Simulation summary

LDA run on AgCu2AsSe4 (#31), in the unit cell of AgCu2AsS4 finished: density of states within about 0.4 eV of the Fermi energy = 0.549 states/eV per atom